With RS-DDH, we obtain for a neutral Cl vacancy in Fr2AgInCl6 (Fm-3m) (40-atom cell) (remark: doubtful) a net μ$_{spin}$ per cell of 1 Bohr magnetons.